Computed values

MoTi2N3 in P-3m1, no. 164 was studied in r2SCAN, where its a equals 2.976 Å, its c-axis lattice parameter equals 7.583 Å, its volumetric mass density equals 6.672 g/cm3 and its average nearest-neighbor distance equals 2.120 Å.
Experimentally, GdN (Fm-3m) has a saturation moment per atom of 3.3 μB (0 K). rocksalt GdN was studied in r2SCAN, where its magnetic moment equals 3.50 μB per atom.
4H-Ge (+1.5% biaxial strain in the (0001) plane) was studied in r2SCAN, where its strain-induced change in total energy equals 5.618 meV atom⁻¹ and its half-trace of the in-plane stress tensor (compression negative) equals 2.483 GPa.
Sc2AsPO8 in I-4m2, no. 119 (+3% uniaxial strain along [100], other dimensions held) was studied in r2SCAN, where its hole effective mass (harmonic mean over directions) equals 3.252 m0.